r²SCAN+rVV10 gives SnIr2Te4 (Fd-3m) a mass density of 8.65 g/cm3, an atomisation energy per atom of 4.25 eV atom⁻¹ and a total DOS at the Fermi energy of 0.484 per eV per atom.